Computed values

DD-r²SCAN predicts that Lu on Hf's site next to Ta on Hf's site in monoclinic HfO2 (P21/c) (in its lowest form at each charge) (remark: its two charges lie on unlike sites or axes; not checked against measurements) has an acceptor level (0/-) above Ev of 5.22 eV, a pressure derivative of the (0/-1) level position above the valence-band maximum of 21 meV/GPa and a rate of change with pressure of EC − ET for the (0/-1) level of -13 meV/GPa.

r²SCAN+rVV10 with HSE06 band edges predicts that Hf on Mg's site in Mg3CdTe4 (P-43m) (an ordered alloy) (remark: spin-orbit coupling matters here, and is left out; less sure for a partly filled d or f shell; the host's gap may be too narrow) has a double donor level (2+/+) above Ev of 1.50 eV, a double donor level (2+/+) below Ec of 1.25 eV, a donor level (+/0) above Ev of 2.24 eV, a donor level (+/0) below Ec of 0.51 eV, an acceptor level (0/-) above Ev of 2.59 eV and an acceptor level (0/-) below Ec of 0.16 eV.

HSE06 gives an Au interstitial defect in rhombohedral bismuth(III) telluride (R-3m) (remark: a lower state may be missing; spin-orbit coupling matters here, and is left out; less sure for a partly filled d or f shell; a charge may not be stable; this method missed its lab check) a transition level (3+/+) above Ev of 0.01 eV and a transition level (3+/+) below Ec of 0.86 eV.

r²SCAN with HSE06 band edges gives B substituting for O in rhombohedral lanthanum aluminum oxide (remark: r2SCAN misplaces the host's 4f levels; the host's gap may be too narrow) a triple donor level (3+/2+) above Ev of 3.33 eV, a triple donor level (3+/2+) below Ec of 1.99 eV, a transition level (2+/-) above Ev of 3.66 eV, a transition level (2+/-) below Ec of 1.66 eV, a double acceptor level (-/2-) above Ev of 4.34 eV and a double acceptor level (-/2-) below Ec of 0.98 eV.

DD-RSH-CAM gives Hf substituting for Zn in Zn3MgSe4 (P-43m) (atomically ordered alloy) (remark: spin-orbit coupling matters here, and is left out; less sure for a partly filled d or f shell) a double donor level (2+/+) above Ev of 2.18 eV, a double donor level (2+/+) below Ec of 1.19 eV, a donor level (+/0) above Ev of 3.25 eV and a donor level (+/0) below Ec of 0.12 eV.

HSE06 gives Ta substituting for Al in AlInP2 (P-4m2) (remark: spin-orbit coupling matters here, and is left out; less sure for a partly filled d or f shell) a double donor level (2+/+) above Ev of 0.50 eV, a double donor level (2+/+) below Ec of 1.77 eV, a donor level (+/0) above Ev of 1.10 eV and a donor level (+/0) below Ec of 1.17 eV.

r2SCAN gives Fe on Ga's site next to interstitial H in wurtzite GaN (P63mc) (in its lowest form at each charge) (remark: not checked against measurements) a donor level (+/0) above Ev of 1.03 eV, a pressure derivative of the (+1/0) level position above the valence-band maximum of 0 meV/GPa and a rate of change with pressure of EC − ET for the (+1/0) level of 35 meV/GPa.

DD-RSH-CAM gives a Pd interstitial defect in Al8SbAs7 (F-43m) (atomically ordered alloy) (remark: a lower state may be missing; less sure for a partly filled d or f shell; this method missed its lab check) a donor level (+/0) above Ev of 0.21 eV and a donor level (+/0) below Ec of 1.57 eV.

r2SCAN gives an O–Ti defect pair (O_i–Ti_Si) in 4H-carborundum (charge-state-specific ground-state geometry) (remark: one charge would lose its carrier to a band; not checked against measurements) a donor level (+/0) above Ev of -0.14 eV, a pressure derivative of the (+1/0) level position above the valence-band maximum of 4 meV/GPa and a rate of change with pressure of EC − ET for the (+1/0) level of -2 meV/GPa.

HSE06 gives Br on F's site in rutile MgF2 (P42/mnm) (remark: a charge may not be stable; the carriers may be the host's own; the host's gap may be too narrow) a transition level (4+/3+) above Ev of 0.70 eV, a transition level (4+/3+) below Ec of 8.76 eV, a triple donor level (3+/2+) above Ev of 0.72 eV and a triple donor level (3+/2+) below Ec of 8.75 eV.

r²SCAN+rVV10 with HSE06 band edges + a hydrogenic model with r²SCAN's band mass gives interstitial Li in rhombohedral Sb2Te3 (R-3m) (remark: an unsure finite-size correction; a lower state may be missing; spin-orbit coupling matters here, and is left out; this method missed its lab check) a donor level (+/0) above Ev of 0.43 eV and a donor level (+/0) below Ec of 0.00 eV.

DD-r²SCAN gives Ge on Si's site next to interstitial F in diamond cubic Si (Fd-3m) (net spin 1 μB at charge 0 and 0 μB at charge -1, in a metastable form at charge -1) (remark: one charge is never the lowest (negative U); it has rearranged away from the named sites; the pair isn't bound at some charges; one charge would lose its carrier to a band) an acceptor level (0/-) above Ev of 1.18 eV and an acceptor level (0/-) below Ec of -0.03 eV.

DD-r²SCAN predicts that a Na–N defect pair (Na_i–N_O) in low quartz (silicon dioxide) (charge-state-specific ground-state geometry) (remark: not checked against measurements) has a donor level (+/0) above Ev of 4.42 eV, a pressure derivative of the (+1/0) level position above the valence-band maximum of 28 meV/GPa and a rate of change with pressure of EC − ET for the (+1/0) level of 101 meV/GPa.

HSE06 gives N on O's site in amorphous In-Ga-Zn oxide (In:Ga:Zn = 2:1:3) (at an O site originally bonded to Ga at 1.86 Å, Zn at 1.95 Å, Ga at 1.95 Å) (remark: a learned potential made the glass; not checked against measurements, and a related check on crystals missed; one site in one model) a transition level (+/-) above Ev of 1.71 eV.

r2SCAN predicts that a Te–Si defect pair (Te_As–Si_Al) in zinc-blende aluminium arsenide (charge-state-specific ground-state geometry) (remark: the pair may not be bound; not checked against measurements) has a transition level (2+/0) above Ev of 1.08 eV, a pressure derivative of the (+2/0) level position above the valence-band maximum of -2 meV/GPa and a rate of change with pressure of EC − ET for the (+2/0) level of -17 meV/GPa.

r²SCAN+rVV10 predicts that Fe interstitial within a freestanding 1T-PtSe2 monolayer (remark: such values missed their lab check) has a donor level (+/0) above Ev of 0.31 eV, a donor level (+/0) below Ec of 1.26 eV, an absolute (+1/0) transition level (vacuum level = 0) of -5.64 eV, an acceptor level (0/-) above Ev of 1.35 eV, an acceptor level (0/-) below Ec of 0.22 eV and an absolute (0/-1) transition level (vacuum level = 0) of -4.60 eV.

r²SCAN with HSE06 band edges gives a Cr interstitial defect in hafnium zirconate (P-1) (atomically ordered alloy) (remark: a lower state may be missing; less sure for a partly filled d or f shell; a charge may not be stable; the host's gap may be too narrow) a donor level (+/0) above Ev of 4.81 eV, a donor level (+/0) below Ec of 0.57 eV, an acceptor level (0/-) above Ev of 4.91 eV and an acceptor level (0/-) below Ec of 0.47 eV.

DD-r²SCAN gives a substitutional Pd dopant in diamond-cubic germanium (total spin moment of 0 μB in the 0 charge state and 1 μB in the -1 charge state) (remark: the spin is unsure) an acceptor level (0/-) above Ev of 0.43 eV and an acceptor level (0/-) below Ec of 0.27 eV.

r²SCAN+rVV10 on r²SCAN geometries predicts that an Mo atom inserted into amorphous Ta3N5 (average of the lowest-energy sites of the cells) (remark: not checked against measurements; a learned potential made the glass; charge or spin leaves the guest in some cells; a charge between them is left out, as it didn't stay on the guest) has a transition level (2+/0) above Ev of 1.42 eV.

r2SCAN gives a Ta–N defect pair (Ta_Sn–N_O) in rutile stannic oxide (P4_2/mnm) (charge-state-specific ground-state geometry) (remark: the pair may not be bound; its two charges lie on unlike sites or axes; not checked against measurements) a donor level (+/0) above Ev of 0.71 eV, a pressure derivative of the (+1/0) level position above the valence-band maximum of -6 meV/GPa and a rate of change with pressure of EC − ET for the (+1/0) level of 60 meV/GPa.

r²SCAN with HSE06 band edges gives Ag substituting for Al in luzonite AlGa3As4 (P-43m) (atomically ordered alloy) (remark: less sure for a partly filled d or f shell) an acceptor level (0/-) above Ev of 0.45 eV, an acceptor level (0/-) below Ec of 1.22 eV, a double acceptor level (-/2-) above Ev of 0.84 eV and a double acceptor level (-/2-) below Ec of 0.83 eV.

r2SCAN gives a vacancy–Ga defect pair (V_In–Ga_In) in bixbyite indium sesquioxide (In sites: CN = 6 to O, d_avg = 2.19 Å, and CN = 6 to O, d_avg = 2.19 Å, M = 1 μB (q = -2), 0 μB (q = -3), metastable at q = -3) (remark: one charge is never the lowest (negative U); this method missed its lab check) a triple acceptor level (2-/3-) above Ev of 1.47 eV and a triple acceptor level (2-/3-) below Ec of 0.19 eV.

DD-r²SCAN predicts that a vacancy–Al defect pair (V_Zn–Al_Ga) in indium gallium zinc oxide (P2/m) (ordered-cation model, N↑ − N↓ equivalent to 1 μB at q = +1 and 0 μB at q = 0) (remark: one charge is never the lowest (negative U)) has a donor level (+/0) above Ev of 1.87 eV and a donor level (+/0) below Ec of 2.21 eV.

HSE06 predicts that Ag substituting for Zn in zinc-blende ZnS (F-43m) (charge-state-specific ground-state geometry) (remark: not checked against measurements) has a donor level (+/0) above Ev of 0.01 eV, a pressure derivative of the (+1/0) level position above the valence-band maximum of -11 meV/GPa and a rate of change with pressure of EC − ET for the (+1/0) level of 74 meV/GPa.